## amorphous phase of In-Ga-Zn-O with 1:4:1 cation stoichiometry, Ga atom (bonded to 4 O; 3.64 Å from the defect) at an O vacancy holding one H (charge -1; as H on metal; the missing O was bonded to 1 In and 2 Ga; nearest metals In at 1.7 Å, Ga at 1.9 Å, Ga at 1.9 Å, Ga at 3.2 Å and Ga at 3.6 Å)
r2SCAN results
remark: not checked against measurements; a learned potential made the glass; metals trap two of the electrons, and in HSE06 such forms are almost never as stable as charge +1; without the cell's charged background, about 0.2 eV higher per unit of positive charge; with the core hole its sign may differ
initial-state contribution to the Ga 1s binding energy shift from the average over Ga atoms in the defect-free film: 0.01 eV
Ga 1s binding energy shift in the initial-state approximation, relative to the same atom without the defect: -0.24 eV

## fluorinated bixbyite Y2O3(111) with 3.1 F/nm², reaction Y(PMe3)* + 3 F* → Y vacancy + YF3(PMe3)(g) at a top Y atom (originally bonded to 3 O and 3 F), 1.94 nm² cell
rev-vdW-DF2//r²SCAN+rVV10 results
remark: not checked against measurements; a state may be metastable
desorption energy of the volatile etch product: 7.32 eV

## Ge-I, phosphorus–vacancy pair (V_Ge–P_Ge), net spin 1 μB at charge -2 and 0 μB at charge -3
HSE06 results
remark: less sure for a partly filled level; such barriers missed their lab check, and real ones can be far lower
classical e⁻ capture barrier (CCD curve crossing, q_initial = -2): 0.05 eV
ΔEb for e⁻ capture (Marcus), initial charge state -2: 0.10 eV
Marcus barrier for hole capture in charge state -3: 1.35 eV

## elimination of one (CH3)3CN ligand from surface-bound Mo((CH3)3CN)2(N(CH3)2)2, leaving Mo((CH3)3CN)(N(CH3)2)2* and (CH3)3CN* on Mo(321) with a 5.4 Si/nm² precoverage, 1.67 nm² cell
optB88-vdW//rev-vdW-DF2 results
remark: the same calculation in rev-vdW-DF2 missed its lab check on clean surfaces' barriers
activation barrier relative to the adsorbed reactant: 0.78 eV
Ea,app (from the gas-phase reactant): -2.15 eV

## OsSi in Pm-3m, freestanding nanowire (growth direction [111], diameter 0.56 nm), 10 atoms per repeat, as Os5Si5
RPBE on rescaled r²SCAN geometries results
remark: this method missed its lab check on elements' work functions; partly reconstructed from the ideal cut
WF: 4.71 eV

## fluorinated ZnO(10-10) in the wurtzite structure, 11.9×10¹⁴ F/cm², ligand transfer F* + SiBr(CH3)3 → Br* + SiF(CH3)3, which hands Br to a top Zn atom (originally bonded to 4 F and 1 O), 1.34 nm² cell
transition-state theory on ωB97M-V//r²SCAN+rVV10 results
remark: r2SCAN+rVV10 missed its lab check on barriers; the barrier may be largely the molecule's release from another site; the surface is metastable, as it has a lower form
log10(k/s⁻¹) from the adsorbed state at 150 °C: 5.8
log10(k/s⁻¹) from the adsorbed state at 250 °C: 7.1
log10(k/s⁻¹) from the adsorbed state at 350 °C: 8.0

## IrAl in Pm-3m, magnesium atoms randomly occupying aluminum lattice sites, 25.0 per 100 lattice sites, or 50% of the Al sites
PBEsol results
density of states at the Fermi level: 0.25 states/(eV atom)

## adlayer of vtms on Al/Cu-terminated η2-CuAl(001) (axes b < c < a), 1.48 nm² cell, vtms: vinyltrimethylsilane, SiC5H12
optB88-vdW//rev-vdW-DF2 results
remark: not checked against measurements; the surface itself rearranges; a forced packing, past saturation
E_ads per adsorbate at 3.4 nm⁻² (average, negative = bound): -0.98 eV

## an O vacancy near the interface of GeO2 on Ge(001), 0.6 Å into the amorphous GeO2 from interface 1, total charge 0, reaction: among the atoms of Ge-Ge + NH3, a step that breaks N-H and forms Ge-H
r2SCAN results
remark: one path at one site in one model; an end point may not be fully relaxed; the path dips below its start; not checked against measurements
ΔE = E_final − E_initial: 0.03 eV

## O at the Σ5 (210)[001] symmetric tilt boundary in body-centred cubic W, interstitial, 1.11 solute atoms per nm²
r²SCAN + Landauer transport results
remark: this method missed its lab check on pure metals' clean boundaries; may not be converged
change in specific resistance relative to the clean grain boundary: 0 fΩ m²
RA product: 1.42 fΩ m²
average electron reflection coefficient: 54.7 %
area-normalised Landauer conductance, G/A: 0.3857 ×10¹⁵ S/m²

## zinc blende GeSi in F-43m, interstitial chromium atom (Cr_i), ordered model, charge +1, 5 unpaired electrons
PBEsol (partly with r²SCAN force constants) + T-matrix results
remark: not checked against measurements; leaves out scattering by the defect's spin or reorientation; the real, disordered material conducts heat much less well
ν_res, lowest resonant scattering frequency of phonons, sharp or broad, from phase shifts: 4.4 THz

## reaction Ni(Me-amd)2* → Ni(Me-amd)* + Me-amd* on Al/Ni-terminated NiAl(110) precovered with 4.9 CN per nm², 1.64 nm² cell, Me-amd: N,N'-dimethylacetamidinate
optB88-vdW//rev-vdW-DF2 results
remark: this method puts whole depositions too far uphill
surface reaction energy ΔE, each adsorbate in its own cell: -0.96 eV

## alpha-Al2O3 in R-3c, C on Al's site next to Ca on Al's site, charge -3, spin 1/2, about C1 symmetry, nucleus: O with 1 C at 1.46 Å and 3 Al at 1.88 to 2.07 Å, 1.46 Å from the atom with the most spin
r²SCAN on HSE06 geometries results
remark: in a test radical the isotropic part was over 25% off the all-electron value
¹⁷O A_iso: -26.7 MHz
anisotropic ¹⁷O hyperfine coupling constant b (A∥ = a + 2b): -9.02 MHz

## monoclinic HfO2, palladium dopant on a hafnium site (Pd_Hf), charge -1, spin 1/2, about C1 symmetry, nucleus: O with 3 Hf at 2.14 to 2.25 Å and 1 Pd at 2.16 Å, 2.16 Å from the atom with the most spin
HSE06 results
site-projected net spin of p character (PAW sphere): 0.013 electrons

## surface reaction NH3(ads) + O(ads) → NH2(ads) + OH(ads) on Si-terminated HfSi(210) (lattice parameters b < c < a)
harmonic transition-state theory on r²SCAN+rVV10//rev-vdW-DF2 results
remark: the same calculation in rev-vdW-DF2 missed its lab check on barriers
lg(kf/s⁻¹) at 200 °C, site-normalised, unit coverages: -2.7
lg(kf/s⁻¹) at 300 °C, site-normalised, unit coverages: -0.2
lg(kf/s⁻¹) at 400 °C, site-normalised, unit coverages: 1.6
log10(k_rev/s⁻¹) at 300 °C, per site at unit coverages: 8.7

## Zn2SnO4 (P4122) doped with Hf on 3.12% of the Zn sites (7.7×10²⁰ cm⁻³), periodic array of neutral dopants, site beside 6 O, at the undoped r2SCAN lattice, no spin-orbit coupling
LAK on r²SCAN geometries results
remark: the same calculation in HSE06 missed its lab check
calculated carrier-induced bandgap shift at matched electron density (undoped host, uniform neutralising background): -0.008 eV
optical band gap widening (undoped host, same electron concentration, jellium background): 1.353 eV
optical effective mass of the undoped host with the same number of electrons added in a jellium background: 0.465 m_0
unscreened plasma frequency of the undoped host with the same number of electrons in a jellium background: 2.14 eV

## clean anatase TiO2(101) surface, O atom (in C9H21O3Ti; bonded to C and Ti, and to Ti of the surface; one of 2 alike) of the adsorbed product of the step Ti(OiPr)4 → Ti(OiPr)3* + OiPr*, coverage 0.86 per nm²
r²SCAN ΔSCF on r²SCAN+rVV10 geometries results
remark: not checked against measurements; the product may have lower forms
O 1s XPS binding-energy shift w.r.t. O bonded to C and Ti in gas-phase Ti[OCH(CH3)2]4: 0.69 eV
initial-state part of the O 1s shift (relative to O bonded to C and Ti in gaseous Ti(OiPr)4): 1.97 eV
final-state (screening) part of the O 1s shift (relative to O bonded to C and Ti in gaseous Ti(OiPr)4): -1.28 eV

## W-site As in free-standing 2H-WSe2 single layer
rev-vdW-DF2 results
remark: such values missed their lab check
E(+1/0) - E_VBM: -0.03 eV
E_CBM - E(+1/0): 1.63 eV
defect level ε(+1/0) with respect to the vacuum level: -5.34 eV
E(0/-1) - E_VBM: 0.82 eV
E_CBM - E(0/-1): 0.78 eV
defect level ε(0/-1) with respect to the vacuum level: -4.50 eV

## product complex of the gas-phase protolysis TaH3Cp2 + N2H4 → TaH3(NH2NH)Cp + CpH, singlet
ωB97X-D3(BJ) results
d(Ta–C) for the bond broken by the reaction: 4.25 angstrom
Mayer bond order of the reaction's scissile Ta–C bond: 0.00
d(H–N) for the bond broken by the reaction: 2.93 angstrom
Mayer bond order of the reaction's scissile H–N bond: 0.00
r(Ta–N) for the bond made in the reaction: 1.99 angstrom
Mayer bond order of the Ta–N bond formed in the reaction: 1.52

## hydroxylated (101) face of α-cristobalite SiO2 with 4.9 OH nm⁻² present as single silanols, band of the O-H stretch of hydrogen-bonded OH bonded to Si (one mode per cell) at the reacting site after the step O-H* + HfCl4 → O-HfCl3* + HCl, 1.6 nm² cell
PBEsol results
remark: not checked against measurements; the product may have lower forms; rough, from few k-points
IR band intensity per simulation cell (sum over both field directions parallel to the surface): 790 km/mol

## NH3-promoted aqueous-phase hydrolysis of the Si-O linkage in the Si(OSiH3)3-OH cluster representing SiO2, 3 further explicit waters, etchant at 1 mol/L, associative path
ωB97M-V/SMD//B3LYP-D4 results
remark: this method missed its lab check; the change with temperature is unreliable
overall free-energy barrier ΔG‡ (80 °C, largest climb from the reactants or any earlier minimum): 70.3 kJ/mol
common logarithm of the transition-state theory (TST) rate per bond per second in 1 molar etchant at 80 °C: 2.5

## ZnF2 (110) surface, reaction Zn(acnac)* + F* + Hacnac(g) → Zn(acnac)2* + HF(g) (acnac = 4-iminopent-2-en-2-olate) at a top Zn atom (originally bonded to 5 F), 1.65 nm² cell
rev-vdW-DF2//r²SCAN+rVV10 results
remark: not checked against measurements; a state may be metastable
ΔE_rxn for the ligand-uptake step: 0.60 eV

## zinc blende AlP, interstitial lithium atom (Li_i)
r²SCAN with HSE06 band edges results
remark: a lower state may be missing
max. stable charge state q: 1 e
lower end of the stable charge-state range: 0.00 e

## conversion of Ta(NH)Br3* + H* to Ta(NH)Br2* + HBr* on the N termination of ε-TaN(10-11)
harmonic transition-state theory on optB88-vdW//rev-vdW-DF2 results
remark: the same calculation in rev-vdW-DF2 missed its lab check on barriers; the path's real top is probably higher; only an estimate, as no saddle converged
lg(kf/s⁻¹) at 200 °C, site-normalised, unit coverages: -5.1
lg(kf/s⁻¹) at 300 °C, site-normalised, unit coverages: -1.8
lg(kf/s⁻¹) at 400 °C, site-normalised, unit coverages: 0.6
log10(k_rev/s⁻¹) at 300 °C, per site at unit coverages: 11.2

## 4H-SiC(11-20) with 7.5 HF nm⁻² adsorbed on the initially clean surface, removal of one surface atom as SiF4(g), 1.07 nm² cell
rev-vdW-DF2//r²SCAN+rVV10 results
remark: not checked against measurements; an upper bound
energy of removal at the most favourable site found, using surface ligands where any are needed: 9.42 eV

## aqueous cleavage of the Si-O bond of the silicon oxynitride cluster model Si(NH2)(OH)2-OSiH3 by HF2⁻ with NH4⁺, 3 further explicit waters, etchant at 1 mol/L, its parts already together, an alternative to the lowest path found, associative path
LC-ωPBE-D3(BJ)/SMD//B3LYP-D4 results
remark: this method missed its lab check; the vibrations don't confirm a saddle
overall free-energy barrier ΔG‡ (25 °C, largest climb from the reactants or any earlier minimum): 68.4 kJ/mol

## rupture of the Si–N linkage of Si(NHSiH3)(NH2)2-NH2, a molecular model of silicon nitride, by HF together with H3PO4 in aqueous medium, 3 further explicit waters, etchant at 1 mol/L, its parts already together, associative path
LC-ωPBE-D3(BJ)/SMD//B3LYP-D4 results
remark: this method missed its lab check
G(reactant complex) − G(separated reactants) at 25 °C: -26.9 kJ/mol
activation free energy from the separated reactants to the first transition state (Si–O bond formation) at 25 °C: -5.8 kJ/mol
ΔG of the first intermediate (adduct) vs. separated reactants at 25 °C: -88.8 kJ/mol
free energy of the second transition state (Si–F bond formation and hydrogen transfer) with respect to the isolated reactants at 25 °C: -12.7 kJ/mol
Gibbs free energy of the second intermediate (adduct) relative to the separated reactants at 25 °C: -90.9 kJ/mol
Int3 adduct free energy vs. free reactants (25 °C): -118.4 kJ/mol

## glassy Ga2O3, Ga atom (bonded to 3 O; to 4 O without the defect; 2.30 Å from the defect) at an O vacancy holding two H (charge +2; as one H on metal and a hydroxyl; the missing O was bonded to 3 Ga; nearest metals Ga at 1.8 Å, Ga at 1.8 Å, Ga at 2.3 Å, Ga at 2.9 Å and Ga at 3.3 Å)
LAK on r²SCAN geometries results
remark: such values missed their lab check; a learned potential made the glass
C_Q(⁷¹Ga): 58.4 MHz

## initially clean monoclinic WO3(001) with 3.7 O per nm² each replaced by 2 F, removal of one surface atom as WO2F2(g), 1.08 nm² cell
HSE06//r²SCAN+rVV10 results
remark: not checked against measurements; a rebuilt layer, which a real surface needn't reach; an upper bound
energy of removal at the most favourable site found, using surface ligands where any are needed: 2.87 eV

## Ru replacing Al at the coincidence heterointerface of NiAl(110) and the Si-terminated (111) face of 3C-SiC, one solute atom per 1.16 nm², matched at 10:14 surface cells, rotated by 10.9°, SiC strained by 1.4% and -0.6%
RPBE results
remark: not checked against measurements; an idealized interface, with no sites tried inside the SiC
minimum segregation energy over all sites, relative to a substitutional site in bulk NiAl (negative if bound): -0.60 eV

## wurtzite GaN in P63mc, nitrogen interstitial adjacent to a phosphorus dopant on a nitrogen site (N_i–P_N), charge 0, Cs symmetry, local vibrational mode: the highest of 4, shared by the defect's N and P
r2SCAN results
mode kinetic energy fraction on the defect N: 0.66
mode kinetic energy fraction on the defect P: 0.30
angle of the mode eigenvector to the crystallographic c axis at the defect's nitrogen atom: 43 deg

## amorphous In-Zn oxide (In:Zn = 1:2), O atom (bonded to 2 In and 1 Zn; 3.36 Å from the defect) at interstitial H (charge +1; as a hydroxyl; nearest metals Zn at 2.3 Å, Zn at 2.5 Å, In at 2.7 Å, In at 2.7 Å and In at 2.7 Å)
r2SCAN results
remark: not checked against measurements; a learned potential made the glass; without the cell's charged background, about 0.2 eV higher per unit of positive charge; with the core hole its sign may differ
initial-state contribution to the O 1s binding energy shift from the average over O atoms in the defect-free film: 0.09 eV
O 1s binding energy shift in the initial-state approximation, relative to the same atom without the defect: 0.01 eV